First-principles data

Ru7Rh in Amm2 by rSCAN => density of electronic states g(E) within roughly 0.2 eV on either side of the Fermi level 0.832 states/eV per atom